| Compound | Symmetry | System | Method | Remark | Result |
|---|---|---|---|---|---|
| triclinic ZnIn2S2Se2 | No. 1 | chlorine-on-sulfur substitution (site 2 of 2), sublattice concentration 1/10 | HSE06 | doubtful: it includes the strain energy of another functional's geometry | substitution energy 1.06 eV |
| tetragonal Pd-Au-Sn compound PdAuSn4 | No. 123 | - | AM05 | - | density of states within about 0.4 eV of the Fermi level 0.436 states/eV per atom |
| monoclinic Sc2Ga2GeO8 | No. 12 | - | M08-HX | - | theoretical widest gap near the Fermi level 8.486 eV; theoretical gap between filled and empty levels 8.486 eV |
| monoclinic barium strontium tantalum oxide (Ba2SrTaO6) | No. 12 | (010) facet, 9.1 Å thin film | r²SCAN | - | surface energy 1.03 J/m2 |